RPBE//rev-vdW-DF2 run on ligand loss from Ir(acac)(CH3C(O)CC(CH3)O)* to give Ir(acac)* and CH3C(O)CC(CH3)O* on Ir(211), acac: acetylacetonate (remark: this method puts whole depositions too far uphill) finished: reaction energy E_rxn, non-interacting separate adsorbates = -0.58 eV
RPBE//rev-vdW-DF2 run on SiH3CH3* on Si-terminated HfSi(210) (cell axes b < c < a) (remark: the same calculation in rev-vdW-DF2 missed its lab check) finished: energy of adsorption (negative = exothermic) = -0.49 eV, formation energy relative to CH4(g), SiH4(g) and H2(g) = -0.16 eV
DFT-r2SCAN run on B at the Rh(111)/TaN(0001) coincidence interface with N-terminated WC-type TaN, solute coverage 1 atom per 1.00 nm², 16:13 coincidence cell, 13.9° rotation, TaN strained 1.5% and 1.5% (remark: this method missed its lab check; an idealized interface, with no sites tried inside the TaN; the host has moments that may be an artifact; the fracture surfaces are metastable) finished: Δ(2γ_int) per solute atom in the Rice-Wang model, solute on the TaN fracture surface (negative = embrittling) = -0.97 eV, change in work of separation per unit area, solute on the TaN fracture surface = -0.16 J m⁻²
scalar-relativistic r2SCAN run on isolated neutral Pd–Cd atom pair, putative electronic ground state finished: HOMO level at 0.35 Å separation = -4.50 eV, HOMO level at 0.4 Å separation = -5.21 eV, HOMO level at 0.45 Å separation = -4.50 eV, HOMO level at 0.5 Å separation = -5.34 eV, HOMO level at 0.6 Å separation = -5.06 eV, HOMO level at 0.7 Å separation = -5.51 eV
DFT-r2SCAN run on 4H polytype of SiC (P6₃mc) in which nitrogen occupies 0.781% of the carbon sites (3.8×10²⁰ dopants per cm³), ordered array of neutral impurities on hexagonal (h) sites, 4 nearest-neighbor Si, pure host's r2SCAN lattice, local symmetry 3m, spin-orbit coupling neglected (remark: not checked against measurements; another form is close in energy, and other methods may prefer it) finished: ΔEV on doping (host-core aligned) = -0.016 eV, unfolded weight at the valence band edge Ev = 99 %, projection of the VBM state onto N = 0.1 %, EC(doped) − EC(undoped) with the host cores aligned = -0.023 eV, spectral weight retained by the conduction band edge = 92 %, proportion of the CBM wavefunction residing on N = 0.6 %
HSE06 on r2SCAN geometries run on amorphous InGaZnO_x (In/Ga/Zn molar ratio 2/1/1), O atom (bonded to 1 In, 1 Ga and 2 Zn; 2.94 Å from the defect) at an O vacancy holding one H (charge +1; as H on metal; the missing O was bonded to 3 In and 1 Zn; nearest metals Zn at 1.9 Å, In at 2.1 Å, In at 2.5 Å, In at 2.6 Å and Zn at 3.5 Å) (remark: such values missed their lab check; a learned potential made the glass) finished: ¹⁷O C_Q = 2.88 MHz
ωB97M-V//r2SCAN+rVV10 run on H-terminated Si(001)-(2×1), reaction SiH4(g) + H* → SiH3* + H2(g) (exchange with a surface group; the molecule's Si atom gives one of its own H atoms to the leaving group, and takes the surface's) at a surface Si atom, 2.36 nm² simulation cell (remark: not checked against measurements) finished: reactant adsorption energy (negative if bound) = -0.27 eV, reaction energy with both reactants and products at infinite separation = -0.09 eV, E(adsorbed products) − E(separated reactants), before desorption = -0.14 eV, product desorption energy = 0.05 eV
DFT-PBEsol run on rocksalt-structured GaN with substitutional In at a cation fraction of 8.33%, zero pressure, one Ga44In4N48 SQS (remark: not checked against measurements) finished: cell length a = 4.262 angstrom
scalar-relativistic Hartree-Fock run on free pair of neutral molybdenum atoms, lowest-energy electronic solution found, vs. two non-interacting atoms (remark: not checked against measurements) finished: interaction energy ΔE_int at 0.7 Å = 868.3 eV, interaction energy ΔE_int at 0.8 Å = 522.6 eV, interaction energy ΔE_int at 0.9 Å = 309.9 eV, interaction energy ΔE_int at 1 Å = 184.1 eV, interaction energy ΔE_int at 1.1 Å = 110.6 eV, interaction energy ΔE_int at 1.2 Å = 66.92 eV
DFT-r2SCAN run on B4 ZnO, interstitial Na (Na_{i}) diffusion, path: the lowest for long-range travel within one plane, charge +1 (remark: a rival form or path lies close; not checked against measurements) finished: energy barrier to migration with the cell volume changed hydrostatically by -1.5% = 1.006 eV, energy barrier to migration with the cell volume changed hydrostatically by +1.5% = 0.862 eV, migration energy at -2% biaxial strain in the (001) plane = 0.775 eV, migration energy at +2% biaxial strain in the (001) plane = 1.080 eV, lowest migration barrier over all orientations with uniaxial stress along [100] giving -1% strain = 0.911 eV, lowest migration barrier over all orientations with uniaxial stress along [100] giving +1% strain = 0.951 eV
ωB97M-V//ωB97X-D3(BJ) run on gas-phase formation of Al(SiHCl2)F2 and HF from AlF3 and SiH2Cl2 by silylation finished: κ_Eckart (highest TS, 100 °C) = 1, κ_Eckart (highest TS, 200 °C) = 1, κ_Eckart (highest TS, 300 °C) = 1, κ_Eckart (highest TS, 400 °C) = 1
PBEsol ΔSCF on r2SCAN+rVV10 geometries run on NiSi(010) (clean surface, Pnma indexing, b = shortest axis), C atom (bonded to 3 H and Zn, and to Ni of the surface) of intact adsorbed ZnMe2, surface coverage 0.89 nm⁻² (remark: not checked against measurements; the thin slab distorts; the surface is metastable, as it has a lower form; at best metastable, as a reacted form is lower) finished: core-level C 1s binding-energy shift (relative to C bonded to 3 H and Zn in gaseous ZnMe2, after adding the adsorbate-free surface's work function) = -1.64 eV
RPBE on r2SCAN geometries run on TaC [Fm-3m], Co migration by the vacancy mechanism, on C's site, paired with a vacancy of C (remark: not checked against measurements) finished: solute–vacancy binding enthalpy at 0 K (positive when the pair is bound) = 0.11 eV
DFT-r2SCAN run on amorphous ternary oxide containing gallium and zinc in a mole ratio of 5 to 1, O atom (bonded to 3 Ga; 3.44 Å from the defect) at interstitial H (charge +1; as a hydroxyl; nearest metals Ga at 2.5 Å, Ga at 2.5 Å, Zn at 2.6 Å, Zn at 2.9 Å and Ga at 3.1 Å) (remark: such values missed their lab check; a learned potential made the glass) finished: ¹⁷O C_Q = 5.94 MHz, asymmetry parameter η of the electric field gradient tensor = 0.26
transition-state theory on ωB97M-V//PBE0-D3(BJ) run on gas-phase reaction ZrH4 + H2S → ZrH3(SH) + H2 (remark: not checked against measurements; the reactants first form a complex; the barrier from the reactants' complex may be much higher) finished: log10 of the pseudo-first-order rate constant in s⁻¹ at 100 Pa of co-reactant and 200 °C = 6.8, log10 of the pseudo-first-order rate constant in s⁻¹ at 100 Pa of co-reactant and 300 °C = 6.4, log10 of the pseudo-first-order rate constant in s⁻¹ at 100 Pa of co-reactant and 400 °C = 6.1
r2SCAN+rVV10 run on bare m-HfO2(-111) surface, B atom (bonded to 4 H and B; one of 2 alike) of intact adsorbed B2H6, surface coverage 0.76 nm⁻² (remark: at best metastable, as a reacted form is lower) finished: smallest bond length d(B–H) = 1.19 angstrom, maximum B–H bond length = 1.33 angstrom, d(B–B) = 1.72 angstrom, height relative to the topmost heavy atom of the surface before adsorption = 1.9 angstrom
DFT-HSE06 run on interstitial atom of Ti sitting inside the free-standing InSe monolayer (remark: the same atoms are lower as another defect; not checked against measurements) finished: binding energy of the free neutral atom to the sheet (positive if bound) = 2.26 eV
RPBE//rev-vdW-DF2 run on reaction Mo(N(CH3)2)4(NH2)* → Mo(HN(CH3)2)(N(CH3)2)3(NH)* on Mo/N-terminated β-Mo2N(001) (remark: this method puts whole depositions too far uphill) finished: reaction energy E_rxn, non-interacting separate adsorbates = -0.39 eV
B2GP-PLYP-D3(BJ)//ωB97X-D3(BJ) run on gas-phase dissociation GaHMeCl → GaHMe + Cl (remark: not checked against measurements) finished: bond dissociation energy at 0 K = 4.63 eV
r2SCAN on r2SCAN+rVV10 geometries run on free-standing fluorite (Fm-3m) CeO2(100) slab with 6 cation layers, H2O adsorbed on both faces, 2 per 29 Å² on each (remark: the same calculation in r2SCAN+rVV10 missed its lab check) finished: specific surface energy (mean of both faces, relative to the crystal and free H2O at 0 K) = 0.0 J m⁻², average adsorption energy E_ads per H2O molecule, referenced to the clean slab (negative if favourable) = -1.580 eV
r2SCAN+rVV10 run on layered hexagonal (held flat) ZnO with Cd on 50% of the cation sites, stress-free, one quasi-random Zn24Cd24O48 cell finished: mean Zn charge state from Bader partitioning, positive for electron loss = 1.30 e, mean Cd charge state from Bader partitioning, positive for electron loss = 1.23 e, mean O charge state from Bader partitioning, positive for electron loss = -1.26 e
PBEsol on HSE06 geometries run on low quartz (SiO2), B replacing Si next to Ge replacing Si (B_{Si}–Ge_{Si}), charge +1, spin 1, about C1 symmetry, nucleus: O with 1 B at 1.45 Å and 1 Si at 1.68 Å, 2.36 Å from the atom with the most spin (remark: HSE06, which gave the structure, may spread the hole too far) finished: isotropic ¹⁷O hyperfine constant A_iso = -8.90 MHz, A_dip(¹⁷O) (A∥ = A_iso + 2A_dip) = -31.2 MHz, eQV_zz/h at the ¹⁷O nucleus = 6.90 MHz, atomic spin population (Voronoi partitioning) = 0.417 electrons
r2SCAN + Boltzmann transport with a constant mean free path run on Hf3Ge2 [P4/mbm], cell and coordinates from the r²SCAN meta-GGA (remark: not checked against measurements) finished: three-axis average of the transverse orbital MR at a field-mean free path product of 100 T nm = 0.82 %, three-axis average of the transverse orbital MR at a field-mean free path product of 1000 T nm = 27 %, orbital Δρ∥/ρ0 averaged over three axes at Bℓ = 100 T·nm = 0.32 %, orbital Δρ∥/ρ0 averaged over three axes at Bℓ = 1000 T·nm = 6.6 %
LAK on r2SCAN geometries run on amorphous InGaZnO4 generated with a cooling rate of 3 K/ps, O atom (bonded to 3 In and 1 Zn at 1.99 to 2.21 Å), melt-quench model no. 2, without defects (remark: such values missed their lab check; a learned potential made the glass) finished: ¹⁷O C_Q = -1.69 MHz